Simulation summary

Within scalar-relativistic r2SCAN, an isolated Hf⁰–Bi⁰ atom pair (state: lowest found, ratio: interaction energy / unscreened nuclear repulsion energy) (remark: not checked against measurements) is found to have a screening function (1 Å apart) of 0.00403 and a screening function (1.1 Å apart) of 0.00287.